HSE06 run on an O vacancy with added H near the interface of amorphous Al2O3 on amorphous SiO2, 5.2 Å into the amorphous Al2O3 from interface 1 (remark: one site in one model; shallow levels aren't counted; the passivant doesn't stay bonded at the defect; includes a wider rearrangement of the stack; its depth differs with its charge) finished: equilibrium charge state for EF = E_VBM of a-Al2O3 = 3 e, stable charge state at the CBM of amorphous Al2O3 = -1 e